Computed values

compound & symmetry & system & method & result & measured \\
\hline
Sr$_2$ScNbO$_6$ & I4/m & - & DFT-HSE06 & a-axis length 5.664 Å; cell length c 8.141 Å; mass per unit volume 5.202 g/cm3; avg. NN distance r$_{NN}$ 2.115 Å & - \\
InGa4AlP6 & Pmm2 & +1% uniaxial strain along [001] & DFT-HSE06 & a-axis length 3.895 Å; lattice parameter b 3.897 Å; cell length c 16.82 Å; mass per unit volume 3.946 g/cm3; avg. NN distance r$_{NN}$ 2.387 Å; shortest bond length from P to its first coordination sphere 2.368 Å & - \\
Ag5Li3 & P4/mmm & -1% biaxial strain in the (110) plane & DFT-r2SCAN & a-axis length 2.893 Å; cell length c 16.56 Å; mass per unit volume 6.710 g/cm3; avg. NN distance r$_{NN}$ 2.814 Å; shortest bond length from Ag to its first coordination sphere 2.738 Å; distance from silver to the furthest atom in its first coordination sphere 2.926 Å & - \\
Co$_4$NiCu$_3$ & R-3m & P = 2.5 GPa & DFT-PBEsol & a-axis length 4.945 Å; cell length c 12.12 Å; mass per unit volume 9.417 g/cm3; avg. NN distance r$_{NN}$ 2.472 Å; shortest bond length from Co to its first coordination sphere 2.472 Å; distance from cobalt to the furthest atom in its first coordination sphere 2.473 Å & - \\
Pb$_3$P$_2$O$_8$ & C2/m & - & r2SCAN+rVV10 & a-axis length 9.454 Å; lattice parameter b 5.453 Å; cell length c 7.413 Å; mass per unit volume 7.792 g/cm3; avg. NN distance r$_{NN}$ 1.749 Å; lattice angle β of the conventional cell 115.2 deg & Pb3P2O8 (C2/c): density = 7.45 g/cm³ \\
Cu$_2$NiO$_2$ & C2/c & moments aligned in the same direction & DFT-PBEsol & a-axis length 7.320 Å; lattice parameter b 8.233 Å; cell length c 5.137 Å; mass per unit volume 6.038 g/cm3; avg. NN distance r$_{NN}$ 1.849 Å & - \\
ordered In$_{0.25}$Al$_{0.75}$Sb$_{0.625}$As$_{0.375}$ & P3m1 & -1.5% isotropic strain within the (0001) plane & DFT-r2SCAN & a-axis length 4.232 Å; cell length c 28.55 Å; mass per unit volume 4.593 g/cm3; avg. NN distance r$_{NN}$ 2.579 Å; shortest bond length from As to its first coordination sphere 2.457 Å; distance from arsenic to the furthest atom in its first coordination sphere 2.657 Å & - \\
Ca4Zr3O10 & I4/mmm & - & DFT-HSE06 & a-axis length 4.103 Å; cell length c 28.33 Å; mass per unit volume 4.135 g/cm3; avg. NN distance r$_{NN}$ 2.159 Å & - \\